Calculations on InNiGaF6 (P312, trigonal) with r²SCAN+rVV10 yield a harmonic mean of the directional hole effective masses of 1.432 mₑ and a largest single-site spin moment (m_max) of 1.752 μB.